First-principles data

DFT (PBEsol) run on CrLaH6 in R-3m, no. 166 (remark: not the ground state) finished: lowest ω_opt(Γ) (< 0 if imaginary) = 70.63 cm⁻¹
PET-OMat-S (machine-learned potential) run on Cu5AgNi2 in C2/m, no. 12 finished: lowest ω_opt(Γ) (< 0 if imaginary) = 61.99 cm⁻¹